CoIr [Pmma, No. 51] / r2SCAN / plasma frequency ω$_{p}$ 4.63 eV / Fermi velocity v$_{F}$ (rms) 3.38 ×10⁵ m/s / product of resistivity and mean free path 8.43 ×10⁻¹⁶ Ω m² / ω$_{p}$,min 3.17 eV / max. plasma freq. 5.93 eV / ρ × λ (best axis) 5.36 ×10⁻¹⁶ Ω m²